First-principles data

Calculations on V_O–2H complex near the interface of a-La2O3 on a-SiO2 (1.8 Å deep in a-La2O3, measured from interface 1) with HSE06 (remark: one site in one model; the defect moves or rebonds away from this site; a lower structure may be missing; the passivant doesn't stay bonded at the defect; an unsure charge correction; its depth differs with its charge; not checked against measurements) yield an energy required to remove 2 H as free atoms, with E_F at the VBM of amorphous La2O3 of 10.66 eV and an E_bind(2 H) referenced to free atoms, positive for binding, at E_F = midgap of a-La2O3 of 5.94 eV.
With HISS, we obtain for V_O with 2 H added near the interface of Al2O3 on Ga-terminated GaAs(001) (0.1 Å into the amorphous Al2O3 from interface 1, the upper cation-terminated (001) face of GaAs against Al2O3) (remark: one site in one model; includes a wider rearrangement of the stack; a lower structure may be missing; the passivant doesn't stay bonded at the defect; not checked against measurements) a binding energy w.r.t. 2 gas-phase H atoms (positive when bound), Fermi level at the valence band edge of GaAs of 4.74 eV.
Calculations on an O vacancy with added 2 H near the interface of monoclinic HfO2(001) on amorphous SiO2 (2.0 Å into the amorphous SiO2 from interface 1) with HSE06 (remark: one site in one model; the passivant doesn't stay bonded at the defect; not checked against measurements) yield a binding energy (positive if bound) relative to 2 free H atoms (Fermi level at the VBM of monoclinic HfO2) of 9.65 eV.
With HSE06, we obtain for a (V_N + 2H) defect near the interface of Al2SiO5 with the GaN(0001) substrate (1.5 Å deep in GaN, interface 1, Ga-face (0001) GaN/Al2SiO5) (remark: one site in one model; the defect moves or rebonds away from this site; includes a wider rearrangement of the stack; not checked against measurements) a binding energy of 2 H relative to free atoms (positive = bound), in charge state +3 before and after of 3.34 eV, a binding energy of 2 H relative to free atoms (positive = bound), in charge state +2 before and after of 3.45 eV and a binding energy w.r.t. 2 gas-phase H atoms (positive when bound), mid-gap Fermi level of GaN of 3.34 eV.
Calculations on an O vacancy with added 2 H near the interface of amorphous SiO2 on amorphous InGaZnO4 (model 2) (0.4 Å into the amorphous SiO2 from interface 1) with HSE06 (remark: one site in one model; includes a wider rearrangement of the stack; an unsure charge correction; not checked against measurements) yield a binding energy of 2 H relative to free atoms (positive = bound), in charge state +2 before and after of 6.96 eV.
Calculations on a Ge vacancy with added 2 H near the interface of pseudomorphic Si0.5Ge0.5 on Si(001) (Si0.5Ge0.5 side of interface 1, d = 3.5 Å) with HSE06 (remark: one site in one model; a nearby site is lower; a lower state of another sort isn't counted; not checked against measurements) yield a binding energy of 2 H relative to free atoms (positive = bound), in charge state 0 before and after of 5.85 eV and a binding energy w.r.t. 2 gas-phase H atoms (positive when bound), Fermi level at the valence band edge of Si0.5Ge0.5 of 5.85 eV.
Calculations on an O vacancy with added 2 H near the interface of Al2O3 on GaN(0001) (2.7 Å into the amorphous Al2O3 from interface 1, the Ga face, (0001), of GaN against Al2O3) with r2SCAN (remark: one site in one model; includes a wider rearrangement of the stack; a lower structure may be missing; not checked against measurements) yield a binding energy of 2 H relative to free atoms (positive = bound), in charge state +2 before and after of 3.38 eV, a binding energy w.r.t. 2 gas-phase H atoms (positive when bound), mid-gap Fermi level of GaN of 3.38 eV and an E_bind (positive = bound) referenced to 2 H atoms in vacuum, E_F = E_C of GaN of 4.75 eV.
Calculations on a complex of one oxygen vacancy and 2 hydrogen atoms near the interface of Al2O3 on Ge(001) (a-Al2O3, 0.4 Å from interface 1 = upper Ge(001) surface in contact with Al2O3) with r2SCAN (remark: one site in one model; includes a wider rearrangement of the stack; the carrier is trapped on other atoms nearby; its rebonding leaves an atom further out short of a bond; not checked against measurements) yield a binding energy of 2 H relative to free atoms (positive = bound), in charge state -1 before and after of 4.71 eV and a binding energy of 2 H relative to free atoms (positive = bound), in charge state -2 before and after of 4.55 eV.
Calculations on a V_Si(H)_2 complex in the near-interface region of Si2N2O on Si(001) (Si side of interface 1, d = 3.5 Å) with r2SCAN (remark: one site in one model; a broken-symmetry spin state; includes a wider rearrangement of the stack; not checked against measurements) yield a binding energy of 2 H relative to free atoms (positive = bound), in charge state 0 before and after of 6.92 eV.
Calculations on a complex of one nitrogen vacancy and 2 hydrogen atoms near the interface of Si3N4 on Si(001) (3.7 Å deep in a-Si3N4, measured from interface 1) with r2SCAN (remark: one site in one model; the defect moves or rebonds away from this site; not checked against measurements) yield a binding energy of 2 H relative to free atoms (positive = bound), in charge state -1 before and after of 5.21 eV and an E_b relative to 2 isolated H atoms (E_b > 0 if bound), E_F at the conduction band minimum of Si of 5.21 eV.
With r2SCAN, we obtain for an O vacancy with added 2 H near the interface of orthorhombic Hf0.5Zr0.5O2(100) on amorphous SiO2 (3.0 Å into the orthorhombic Hf0.5Zr0.5O2 from interface 1) (remark: one site in one model; not checked against measurements) a binding energy of 2 H relative to free atoms (positive = bound), in charge state +1 before and after of 3.83 eV, a binding energy of 2 H relative to free atoms (positive = bound), in charge state 0 before and after of 5.73 eV, a binding energy of 2 H relative to free atoms (positive = bound), in charge state -1 before and after of 5.65 eV, a binding energy of 2 H relative to free atoms (positive = bound), in charge state -2 before and after of 5.47 eV and a binding energy (positive if bound) relative to 2 free H atoms (Fermi level at the CBM of orthorhombic Hf0.5Zr0.5O2) of 5.52 eV.
Calculations on a (V_O + 2H) defect near the interface of HfO2 with the GaN(0001) substrate (GaN(0001)/a-HfO2, Ga face, interface 1, distance 0.8 Å into a-HfO2) with HISS (remark: one site in one model; includes a wider rearrangement of the stack; a lower structure may be missing; the passivant doesn't stay bonded at the defect; not checked against measurements) yield a binding energy w.r.t. 2 gas-phase H atoms (positive when bound), Fermi level at the valence band edge of GaN of 9.01 eV.
Calculations on a Si vacancy with added 2 H near the interface of HfO2/SiO2 on Si0.75Ge0.25(001) strained to Si (3.1 Å into the Si0.75Ge0.25 from interface 1, its upper (001) face against SiO2) with r2SCAN (remark: one site in one model; not checked against measurements) yield a binding energy of 2 H relative to free atoms (positive = bound), in charge state 0 before and after of 6.48 eV and a binding energy w.r.t. 2 gas-phase H atoms (positive when bound), Fermi level at the valence band edge of Si0.75Ge0.25 of 6.48 eV.